First-principles data

With r²SCAN+D3(BJ), we obtain for As2Te2S (#12) a calculated E_g of 0.23 eV.

Calculations on a (100) slab of SrRu2GeAs (#107) (4.2 Å film) with GGA-PBEsol yield a calculated E_g of 0.00 eV.